crystal	theory	Al-P bond distance to the departing ligand in the reactant complex [Å]	total Wiberg-Mayer bond index to the leaving ligand	inverse compliance constant of the breaking bond [N/m]	q_Bader(leaving ligand) in the reactant [e]	De to unrelaxed fragments [kJ/mol]
gas-phase reaction AlCl3(PH3) → AlCl3 + PH3	PBE0-D3(BJ)	2.474	0.53	79	0.05	124